Calculations on the Ga-Al compound GaAl2 (I4/mmm, no. 139) with PBEsol (remark: doubtful) yield a DOS within ~0.2 eV of EF of 0.338 states/eV per atom.

With AM05, we obtain for Pb2SnTiSe6 (lead tin titanium selenide) (Pmm2, no. 25) a DOS within ~0.2 eV of EF of 0.149 states/eV per atom.

Calculations on the Ta-Ga compound Ta3Ga2 (P4/mbm, no. 127) with RPBE yield a DOS within ~0.2 eV of EF of 0.327 states/eV per atom.

With r2SCAN, we obtain for hexagonal YPdAl (under biaxial strain of -3% in the (11-20) plane) a DOS within ~0.2 eV of EF of 0.657 states/eV per atom.

Calculations on Al2 B2 N3 P1 (Pmm2, no. 25) with MS2 yield a DOS within ~0.2 eV of EF of 0.163 states/eV per atom.

Calculations on As1 Ga2 In1 Sb2 (P3m1, no. 156) with RPBE yield a DOS within ~0.2 eV of EF of 0.069 states/eV per atom.

Calculations on NbZr2O6 (Immm) with PBE yield a DOS within ~0.2 eV of EF of 0.657 states/eV per atom, a G_VRH of 97.39 GPa and a polycrystalline Young's modulus (Hill) of 257.8 GPa.

Calculations on TcO2 (P42/mnm) with rSCAN yield a DOS within ~0.2 eV of EF of 0.597 states/eV per atom.

With PBE, we obtain for ordered Mg0.375Cd0.625 (P3m1, no. 156) ([1-100] axis strained uniaxially by -1.5%) a DOS within ~0.2 eV of EF of 0.341 states/eV per atom.

With revTPSS, we obtain for the Ni-Hg-Zn compound NiHgZn2 (P4/mmm, no. 123) a DOS within ~0.2 eV of EF of 0.364 states/eV per atom.

With PBEsol, we obtain for Sr2CoVO6 (P4/mmm) a DOS within ~0.2 eV of EF of 0.401 states/eV per atom, a spin polarization ratio near the Fermi energy of -56.58 % and a highest spin magnetic moment among all atomic sites of 1.588 μ_B.

With r2SCAN, we obtain for cubic perovskite CaMoO3 (Pm-3m, no. 221) a DOS within ~0.2 eV of EF of 0.352 states/eV per atom.